Simulation summary

rev-vdW-DF2//r2SCAN+rVV10 gives the removal of one surface atom as GeHBr(g) on initially bare Ge(100), with buckled dimers (p(2×2)), after adsorbing 4.7 HBr per nm² (1.28 nm² cell) (remark: not checked against measurements; a rebuilt layer, which a real surface needn't reach; an upper bound) an energy cost of removal at the easiest site found, with any ligands abstracted from the surface of 2.52 eV. RPBE on r2SCAN geometries predicts that an additional copper atom in the amorphous Zr$_{41}$Si$_{11}$N$_{48}$ matrix (atom relaxed after insertion at the largest voids, unweighted mean over sites) (remark: the same calculation in r2SCAN missed its lab check; a learned potential made the glass; other atoms move most in some hops; single hops understate the barrier to diffusion) has a minimum single-hop barrier of 0.56 eV and an E$_{sol}$(TS) of the lowest-barrier hop, ref. bulk Cu of 1.31 eV. DFT (r2SCAN) gives an In atom (bonded to 6 O; 3.57 Å from the defect) at an O vacancy holding two H (charge 0; as two H on metals; the missing O was bonded to 3 In and 1 Ga; nearest metals Ga at 1.9 Å, In at 2.3 Å, In at 2.4 Å, In at 2.8 Å and In at 3.6 Å) in amorphous InGaZnO4 of low density (5.53 g/cm³) (remark: not checked against measurements; a learned potential made the glass; includes a lasting rearrangement of the glass; with the core hole its sign may differ) an initial-state In 1s core-level binding energy shift relative to the In average in the defect-free film of -0.14 eV and an In 1s binding energy shift in the initial-state approximation, relative to the same atom without the defect of 0.11 eV. DD-r2SCAN predicts that $\mathrm{H_{i}}$ in β-Si$_3$N$_4$ (spin magnetic moments of 1 and 0 μB in charge states 0 and -1, respectively, metastable in charge state 0) (remark: one charge is never the lowest (negative U); such barriers missed their lab check, and real ones can be far lower) has a classical electron-capture energy barrier from the crossing of the configuration-coordinate curves, initial charge 0 of 1.14 eV, a Marcus barrier for conduction-band electron capture by the 0 charge state of 1.04 eV and an E$_b$ (Marcus), hole capture, q = -1 of 0.08 eV. a collision-limit estimate on PBE0-D3(BJ) predicts that the gas-phase reaction GeEt4 → GeEt3 + Et (remark: not checked against measurements) has a log10 of an upper bound on the high-pressure rate constant in s⁻¹ at 200 °C of -13.2, a log10 of an upper bound on the high-pressure rate constant in s⁻¹ at 300 °C of -7.2 and a log10 of an upper bound on the high-pressure rate constant in s⁻¹ at 400 °C of -3.1. RPBE on rescaled r2SCAN geometries gives Ag (Fm-3m) (remark: not checked against measurements) an area-normalized bulk ballistic conductance G$_{bal}$/A along [001] at 300 K of 0.822 ×10¹⁵ S/m². ωB97X-D3(BJ) predicts that gaseous SnFBr2⁺ (singlet, cation of: dibromofluorotin) has a ZPE correction of 0.104 eV. RPBE gives vacant O site near the boundary between non-crystalline Al$_2$O$_3$ and non-crystalline In$_3$GaZn$_2$O$_8$ (0.6 Å into the amorphous In3GaZn2O8 from interface 2, total charge 0, reaction: the O vacancy + H2 → 2 H on its cations) (remark: one path at one site in one model; more than one step, with one saddle converged; the products have a lower arrangement; a lower spin state wasn't relaxed; not checked against measurements) a reverse barrier of 0.78 eV.